r²SCAN predicts that Ru2La2Si2C (C2/m, #12) has a D(EF) of 0.38 per eV per atom. r2SCAN+rVV10 gives Ag2BrClF (C2/m) a D(EF) of 0.37 per eV per atom.